## the gas-phase reaction B(nPr)Cl2 → BHCl2 + propene
CCSD(T)//PBE0-D3(BJ) results
remark: the same calculation in ωB97M-V missed its lab check
ΔH^‡(298 K), single step: 162.3 kJ/mol

## Sb in place of one Al atom 2.8 Å below the Al-terminated RuAl(100) surface
rev-vdW-DF2 results
Sb z-coordinate relative to the top atoms of the clean slab (positive towards vacuum): -2.79 Å
Sb off-centering distance: 0.02 Å
distance between Sb and the closest Ru atom: 2.61 Å
distance between Sb and the closest Al atom: 2.94 Å
Bader charge of the antimony atom: 0.46 e
max. host atom displacement: 0.15 Å

## a-InGaZnO$_{4}$ (low density, 5.24 g/cc), O atom (bonded to 2 Ga and 1 Zn; 2.82 Å from the defect) at an O vacancy holding one H (charge +1; as H on metal; the missing O was bonded to 2 Ga and 1 Zn; nearest metals Ga at 1.9 Å, Zn at 2.7 Å, Ga at 3.1 Å, Zn at 3.2 Å and Ga at 3.3 Å)
r²SCAN results
remark: not checked against measurements; a learned potential made the glass; without the cell's charged background, about 0.2 eV higher per unit of positive charge; with the core hole its sign may differ
initial-state O 1s core-level binding energy shift relative to the O average in the defect-free film: -0.34 eV
initial-state ΔBE(O 1s) vs. the same atom without the defect: 0.01 eV

## osmium monosilicide (space group Pm$\bar{3}$m, No. 221), Si monovacancy
r2SCAN + dilute-defect thermodynamics results
remark: this method missed its lab check on diffusion in compounds; uses lower magnetic states in which it wasn't relaxed
apparent activation energy of defect formation at 300 °C in the perfectly stoichiometric compound: 0.89 eV
effective defect formation energy E$_{f}$,eff from the local Arrhenius slope of concentration at 300 °C, off-stoichiometric with 0.2 at.% excess Os: 0.00 eV
effective defect formation energy E$_{f}$,eff from the local Arrhenius slope of concentration at 300 °C, off-stoichiometric with 0.2 at.% excess Si: 1.78 eV

## amorphous multicomponent oxide with In, Ga and Zn cations in a mole ratio of 1:2:1, O atom (bonded to 1 In, 1 Ga and 2 Zn; 3.17 Å from the defect) at an O vacancy holding one H (charge +1; as H on metal; the missing O was bonded to 1 In, 2 Ga and 1 Zn; nearest metals Zn at 1.9 Å, In at 2.0 Å, Ga at 2.4 Å, Ga at 2.9 Å and Ga at 3.2 Å)
HSE06 on r2SCAN geometries results
remark: such values missed their lab check; a learned potential made the glass; includes a lasting rearrangement of the glass
¹⁷O quadrupolar coupling constant C_Q: 2.65 MHz

## gaseous In(OMe), name: methoxoindium
r2SCAN-D4//ωB97X-D3(BJ) results
remark: not checked against measurements; more diffuse functions might bind the anion more
electron affinity E(optimized neutral) − E(optimized anion): 0.28 eV
anion VDE: 0.34 eV

## molybdenum (110) surface, bare before adsorption, with 1.2 × 10¹⁴ N atoms/cm² adsorbed, reaction N(g) → N(surface), 0.84 nm² surface cell
RPBE//r2SCAN+rVV10 results
remark: r2SCAN+rVV10 missed its lab check
mean differential reaction energy over the range from zero to this coverage: -6.36 eV

## Al_Hf in the W(110)/m-HfO$_{2}$(010)/W(110) stack, 3.0 Å off the electrode's outermost plane at interface 1, site: 5 O, 9.4×10¹³ per cm²
r²SCAN results
remark: one site in one model; not checked against measurements
formation energy at the electrode's Fermi level, against fcc Al and hcp Hf: 0.82 eV

## atomic F adsorbed on TiN(111), with a full layer of O in the places of the next N, coverage of 1.08 nm⁻²
r2SCAN+rVV10 results
remark: an idealized termination; a bond of the surface opens
net QTAIM charge of the adsorbate: -0.61 e
change in work function on adsorption (ΔΦ): -0.04 eV
modulus of the adsorbate's Hirshfeld-projected spin magnetic moment: 0.00 μ_B

## a-HfO$_{2}$ functionalized with OH at 6.7 groups/nm², C atom (bonded to 2 H and 2 C) of intact adsorbed EtCOOH, surface coverage 0.84 nm⁻²
HSE06 ΔSCF on r2SCAN+rVV10 geometries results
remark: not checked against measurements; one small patch, and a learned potential made the glass
core-level C 1s binding-energy shift (relative to C bonded to 2 H and 2 C in gaseous EtCOOH): -0.84 eV

## the reaction CH2OH* → CH2* + OH* on Al-terminated Al3Ta(110)
r2SCAN+rVV10//rev-vdW-DF2 results
remark: the same calculation in rev-vdW-DF2 missed its lab check
activation energy from the adsorbed reactant: 0.78 eV

## the reaction cyclo[CCCHCHCHCH]* → CCHCHCHCHC* on Ru/Si-terminated CsCl-type RuSi(110)
RPBE//rev-vdW-DF2 results
activation energy from the adsorbed reactant: 1.47 eV